Computed values

Crystal	Space group	Case	Theory	Remark	Result
CaLa₂Ir	R3̄m, No. 166	-	GGA-PBEsol	-	lowest ω_opt(Γ) (< 0 if imaginary) 50.69 cm⁻¹
LiCaSeCl	R3m, No. 160	-	PET-OMAD-S (machine-learned potential)	-	lowest ω_opt(Γ) (< 0 if imaginary) -48.17 cm⁻¹
Al4InNPAs3	Cm	on the lattice of Al4GaNPAs3	PET-MAD-S 1.6 (machine-learned potential)	-	lowest ω_opt(Γ) (< 0 if imaginary) 77.38 cm⁻¹
CdAt₂	R3̄m, No. 166	external pressure of 0.5 GPa	r2SCAN+D3(BJ)	-	lowest ω_opt(Γ) (< 0 if imaginary) 39.98 cm⁻¹
LaNiP	I4₁md, No. 109	in the unit cell of LaNiAs	GGA-PBEsol	-	lowest ω_opt(Γ) (< 0 if imaginary) 84.07 cm⁻¹
KNa₂Au₃SbP	R3m, No. 160	+0.8% biaxial strain parallel to (0001)	r2SCAN meta-GGA	-	lowest ω_opt(Γ) (< 0 if imaginary) 31.91 cm⁻¹
A15 Nb₃Au	-	+3% biaxial strain parallel to (111)	HISS	-	lowest ω_opt(Γ) (< 0 if imaginary) 64.27 cm⁻¹
La₂NiZn	Amm2, No. 38	-	GGA-PBEsol	-	lowest ω_opt(Γ) (< 0 if imaginary) 49.03 cm⁻¹
FePd₃Al₄	P4/mmm, No. 123	-	HSE06 hybrid DFT	-	lowest ω_opt(Γ) (< 0 if imaginary) 81.27 cm⁻¹
CuSnBi	F4̄3m, No. 216	-	GAM	-	lowest ω_opt(Γ) (< 0 if imaginary) 73.74 cm⁻¹
α′-Ag₃In	-	uniaxial strain ∥ [111]: +1%	HSE06 hybrid DFT	doubtful: the k-mesh, or the interpolation on it, may be too coarse	lowest ω_opt(Γ) (< 0 if imaginary) 89.20 cm⁻¹
Cd3ZnSeTe3	R3m	-	HISS	-	lowest ω_opt(Γ) (< 0 if imaginary) 27.51 cm⁻¹
In3P2N	P3m1	-	GGA-PBEsol	-	lowest ω_opt(Γ) (< 0 if imaginary) 43.84 cm⁻¹
BaPt₄Mg	F4̄3m, No. 216	-	PET-OMat-S (machine-learned potential)	-	lowest ω_opt(Γ) (< 0 if imaginary) 62.74 cm⁻¹
SrCaSc4O8	F-43m	+2.25% biaxial strain in the (110) plane	rigid-ion Morse (force field)	-	lowest ω_opt(Γ) (< 0 if imaginary) 141.1 cm⁻¹
NaLiSc₂Te₄	I4̄, No. 82	-	r2SCAN+D3(BJ)	-	lowest ω_opt(Γ) (< 0 if imaginary) 38.88 cm⁻¹; mean high-frequency relative permittivity 5.126; static refractive index n(0) averaged over directions 2.264; ne − no 0.038
Cs₂AuCl	P4/mmm, No. 123	-	GGA-PBEsol	-	lowest ω_opt(Γ) (< 0 if imaginary) 41.09 cm⁻¹; mean high-frequency relative permittivity 4.160; static refractive index n(0) averaged over directions 2.039; ne − no -0.118
Sc₂RhNi	P4/mmm, No. 123	-	optB86b-vdW	-	lowest ω_opt(Γ) (< 0 if imaginary) 126.3 cm⁻¹
Be₂Cd₂SeTe₃	Fmm2, No. 42	-	optPBE-vdW	-	lowest ω_opt(Γ) (< 0 if imaginary) 58.78 cm⁻¹
SiGeO4	Pnc2	-	r2SCAN+D3(BJ)-ATM	-	lowest ω_opt(Γ) (< 0 if imaginary) 243.9 cm⁻¹; mean high-frequency relative permittivity 3.669; static refractive index n(0) averaged over directions 1.915
LaBiTiAlO₆	R3, No. 146	-	r2SCAN meta-GGA	-	lowest ω_opt(Γ) (< 0 if imaginary) 91.55 cm⁻¹
BiSBr	P21/m	+1.6% biaxial strain in the (100) plane	rVV10	-	lowest ω_opt(Γ) (< 0 if imaginary) 37.22 cm⁻¹
CaWF6	P312	on the lattice of SrWF6	GGA-PBEsol	-	lowest ω_opt(Γ) (< 0 if imaginary) 87.67 cm⁻¹
ScGeTe₃	P3̄1m, No. 162	-	r2SCAN+D3(BJ)	-	lowest ω_opt(Γ) (< 0 if imaginary) 56.24 cm⁻¹